- HfZrO4 (Pc), Sr on Hf's site next to Ti on Hf's site, polar orthorhombic phase, Hf and Zr in alternate (001) planes, charge -1, spin 1/2, about C1 symmetry, nucleus: Zr with 7 O at 2.02 to 2.30 Å, 3.97 Å from the atom with the most spin: HSE06 (remark: this charge is never the stable one) net f spin on the atom (in its PAW sphere) 0.001 electrons